r²SCAN gives Ca2 Cu3 Ge2 P2 Pd1 [#5] a ΔEf of -0.63 eV per atom.
GGA-PBEsol gives Al5 Ru6 Ti1 [#65] a ΔEf of -0.66 eV per atom.
PET-OMAD-S (machine-learned potential) gives La2CdSi2 [C2/m] a ΔEf of -0.60 eV per atom.
RPA@r2SCAN gives PbLa2Se3 [P-3m1] a ΔEf of -1.58 eV per atom.
PET-OMat-S (machine-learned potential) predicts that Cu1 Pd2 Sn1 [#123] has a ΔEf of -0.38 eV per atom.
HSE gives Ba1 Cu1 O1 S1 [#47] a ΔEf of -1.13 eV per atom.
GGA-PBEsol gives Ni2 Pd1 Sn1 [#123] a ΔEf of -0.30 eV per atom.
LDA gives ordered V2CSn0.5Ge0.5 [#187] (remark: doubtful: it includes the strain energy of another functional's geometry) a ΔEf of -0.47 eV per atom.
HSE predicts that Li3 Nb1 O4 [#121] has a ΔEf of -2.52 eV per atom.
MACE-MPA-0 (machine-learned potential) gives Co2 Ge2 La1 Zr1 [#164] a ΔEf of -0.66 eV per atom.
r²SCAN gives Sc1 Zr5 [#8] a ΔEf of -0.02 eV per atom.
MS2 predicts that Bi1 Li1 O2 [#11] (remark: doubtful: it includes the strain energy of another functional's geometry) has a ΔEf of -1.45 eV per atom.
MACE-MPA-0 (machine-learned potential) gives Al8 As1 P1 S4 [#38] a ΔEf of -0.38 eV per atom.
BEEF-vdW predicts that ordered V3Al0.5Ga0.5 [#38] (remark: doubtful: it includes the strain energy of another functional's geometry) has a ΔEf of -0.17 eV per atom.
r²SCAN gives ordered ZnSe0.8Te0.2 [#156] (remark: doubtful: it includes the strain energy of another functional's geometry) a ΔEf of -0.76 eV per atom.
optPBE-vdW predicts that La3 Te4 [#166] has a ΔEf of -1.54 eV per atom.
HSE predicts that Ag6 Au3 Bi1 Sn2 [#156] has a ΔEf of 0.02 eV per atom.
LDA gives S1 Sn1 [#31] (remark: doubtful: it includes the strain energy of another functional's geometry) a ΔEf of -0.51 eV per atom. As measured, S1 Sn1 (Pnma) has a formation enthalpy of -100 kJ/mol (298 K).
RPA@r2SCAN gives Al1 Mo3 [#225] a ΔEf of 0.01 eV per atom.
r²SCAN gives Pb1 Pt2 Pu2 [#127] a ΔEf of -0.96 eV per atom.
rVV10 gives S6 Sn2 Ta1 [#12] a ΔEf of -0.69 eV per atom.
r2SCAN+rVV10 gives Fe1 Ge6 Se3 Te4 [#160] a ΔEf of -0.04 eV per atom.
r²SCAN gives C1 Ge6 Si5 [#156] a ΔEf of 0.22 eV per atom.
PET-MAD-S 1.6 (machine-learned potential) gives MgGe2 [P6/mmm] a ΔEf of 0.19 eV per atom.